Simulation summary

Within HSEsol, InAl3Te4 (space group Cm) is found to have a net magnetic moment μ of 0.00 μB per atom.
Within DFT-r2SCAN, neodymium zirconium hydride (NdZrH₄) (space group I4₁/amd, no. 141) (remark: 4f moments left out) is found to have a net magnetic moment μ of 0.00 μB per atom.